Formula & System & Method & Adsorption energy of intact H$_2$S (RPBE) [eV] \\
\hline
D023 Pd$_3$In & (1 1 4)-oriented surface & RPBE & -0.30 \\